Simulation summary

1. a 2-atom Rh cluster on α-cristobalite SiO2(101) with 4.9 single silanols per nm², unreacted with the surface: rev-vdW-DF2 (remark: the same calculation in r2SCAN+rVV10 missed its lab check; rests on an intact structure that is metastable against reacting with the surface) energy of the heaped or upright form less the flat-lying form 0.06 eV
2. a 4-atom Al cluster on monolayer WSe2, unreacted with the surface: rev-vdW-DF2 (remark: the same calculation in r2SCAN+rVV10 missed its lab check) energy of the heaped or upright form less the flat-lying form 0.68 eV
3. a 6-atom Pd cluster on bare monoclinic HfO2(-111), unreacted with the surface: HSE06+D3(BJ)//r²SCAN+rVV10 (remark: the same calculation in r2SCAN+rVV10 missed its lab check; rests on an intact structure that is metastable against reacting with the surface) energy of the heaped or upright form less the flat-lying form -0.64 eV
4. Au_3 cluster on the clean Ta-terminated θ-TaN(0001) surface, before reaction with the surface: r²SCAN+rVV10 (remark: this method missed its lab check; the program warned about an electronic state; the slab's magnetism may be an artefact) energy of the heaped or upright form less the flat-lying form 1.72 eV
5. Co5 cluster adsorbed on the bare WC(0001) surface with W termination, before reaction with the surface: r²SCAN+rVV10 (remark: this method missed its lab check) energy of the heaped or upright form less the flat-lying form 1.41 eV
6. a 3-atom Ru cluster on bare α-Al2O3(0001), unreacted with the surface: r²SCAN+rVV10 (remark: this method missed its lab check; the flat form isn't level) energy of the heaped or upright form less the flat-lying form 0.23 eV
7. Sn ad-cluster of 5 atoms on Ru(0001), before reaction with the surface: DFT (PBEsol) (remark: the same calculation in r2SCAN+rVV10 missed its lab check) energy of the heaped or upright form less the flat-lying form 1.35 eV
8. Rh ad-cluster of 3 atoms on Pt(111), before reaction with the surface: RPBE (remark: the same calculation in r2SCAN+rVV10 missed its lab check; the heaped form may be barely stable, or a saddle; its magnetic state differs between methods) energy of the heaped or upright form less the flat-lying form 1.59 eV